formula	space group	method	remark	formation enthalpy [eV/atom]
As3Ca3Cu6PSb2	P31m, No. 157	vdW-DF3-opt1	doubtful: it includes the strain energy of another functional's geometry	-0.4
Mn5Nb6Ru	Immm, No. 71	r²SCAN	-	0.0
Al2CTa3	P4132, No. 213	HSE	-	-0.6
BiLi4Sb3Sr4	I4mm, No. 107	PET-MAD-S 1.6 (machine-learned potential)	-	-1.1
CrTi2Zn	P4/mmm, No. 123	r²SCAN	-	-0.1
Al4AsBiPSb	Pm, No. 6	optPBE-vdW	doubtful: it includes the strain energy of another functional's geometry	-0.3
Cu2Mn4Ni5Pd	I4mm, No. 107	N12	doubtful: it includes the strain energy of another functional's geometry	0.0
Mg5O6Zn	P-4m2, No. 115	DFT-LDA	doubtful: it includes the strain energy of another functional's geometry	-2.6